At the PBEsol level, Si replacing Al (Si_Al) in tetragonal AlInZr2 [P4/mmm] (on 1 of 8 sublattice sites) shows a density of states N(E) averaged over approximately EF ± 0.4 eV of 0.656 states/eV per atom.
According to HSE06, a neutral C interstitial defect (C_i) in trigonal PtLaMg [P31m] (supercell size: 27 atoms, reference: pure elements) (remark: doubtful: it includes the strain energy of another functional's geometry) has a defect formation energy of 1.40 eV.
According to LDA (VWN), the monoclinic GaCuMg4 (001) surface [C2/c] (d_slab = 9.5 Å) has a density of states N(E) averaged over approximately EF ± 0.2 eV of 0.429 states/eV per atom.
At the PBEsol level, monoclinic Sn3Mn2O8 [C2/m] shows a density of states N(E) averaged over approximately EF ± 0.4 eV of 0.078 states/eV per atom, a spin polarisation of the electronic states near the Fermi level of 87.99 % and a highest spin magnetic moment among all atomic sites of 4.145 μ_B.
According to LDA, BaSr2CaSb2O [I4mm] has a mean atomic volume of 29.3 Å³ per atom.
According to PBEsol, orthorhombic AgYSrSSe2 [Cmcm] has a formation energy of -1.59 eV per atom.
According to optB86b-vdW, the (11-20) surface of BaSrNCl [R3m] (15.7 Å film) has an ionisation energy of 2.73 eV.
According to PBEsol, the trigonal Ni2Pt7 (11-20) surface [P-31m] (d_slab = 7.1 Å) has a magnetic moment of 0.33 μB/atom.
According to BEEF-vdW, Sb substituting for Te (next to 3 Pb and 3 Sn) in Pb3Sn2HgTe6 [P-1] (1 in 18) has a density of states N(E) averaged over approximately EF ± 0.4 eV of 0.329 states/eV per atom.
At the HSE06 level, a (001) film of Au2SnBi (about 8 Å thick ({10-10} on the underlying hexagonal axes), with In for the outermost Bi) shows a density of states N(E) averaged over approximately EF ± 0.2 eV of 0.389 states/eV per atom.
According to r2SCAN, a neutral Y interstitial in SrCa2YPt [P4/mmm] (30-atom cell) has a maximum displacement of a host atom from its unrelaxed position of 3.175 Å.
According to PET-MAD-S 1.6 (machine-learned potential), Zr4N5 [C2/m] has a mean atomic volume of 13.3 Å³ per atom.